Calculated properties

[DFT (PBEsol)] hydroxylated (101) face of α-cristobalite SiO2 with 4.9 OH nm⁻² present as single silanols, band of the O-H stretch of weakly hydrogen-bonded OH bonded to Si (the lower in wavenumber of 2 such; one mode per cell) at the reacting site before the step O-H* + RuCp2 → O-Ru(C5H5)* + CpH, cell area 1.6 nm² (remark: such values missed their lab check in r2SCAN+rVV10): band position (harmonic approximation) = 3493 1/cm